Computed values

compound; space group; method; N(E) within ~0.4 eV of EF [states/eV per atom]
orthorhombic Ga12FeMn; #38; PBEsol; 0.379